Crystal  System  Functional  Bond length from Fe to the ligand's ring N [Å]  Bond length from Fe to hydroxide [Å]  Shortest bond length from Fe to water [Å]  Longest bond length from Fe to water [Å]
aqueous [Fe(C3H4N2)2(OH)(H2O)3]²⁺ ion  octahedral, sextet, ligand bound by 2 ring N, protonated at ring N ×2; ligand, in any protonation state: pyrazole  B3LYP-D4/C-PCM with no outer waters  2.081  1.852  2.142  2.154